{"compound": "CsLa2Ag3S5", "space_group": "Cmcm", "method": "r²SCAN+rVV10", "Ag–S nearest-neighbor distance [Å]": 2.55, "La–S nearest-neighbor distance [Å]": 2.83, "Cs–S nearest-neighbor distance [Å]": 3.51}
{"compound": "triclinic C₂H₉N₄NaO₃S", "space_group": "P1̄, triclinic", "method": "r²SCAN+rVV10", "per-atom electron population of the occupied H(1s) states": 0.5, "normalized first moment of the occupied H 1s projected density of states about the VBM [eV]": -6.57, "per-atom electron population of the occupied S(3p) states": 4.4, "normalized first moment of the occupied S 3p projected density of states about the VBM [eV]": -1.31}
{"compound": "orthorhombic Cu₆Zn₅Si", "space_group": "Cmmm, orthorhombic", "method": "r2SCAN", "principal EFG component Vzz at the Si site [×10²¹ V/m²]": -0.23, "Si-site field-gradient asymmetry parameter": 0.25}
{"compound": "monoclinic Y₃Ni₂Ga₄", "space_group": "C2/m, monoclinic", "method": "r2SCAN", "⟨V_Bader⟩(Y) [Å3]": 15.6, "⟨V_Bader⟩(Ni) [Å3]": 19.4, "⟨V_Bader⟩(Ga) [Å3]": 21.3}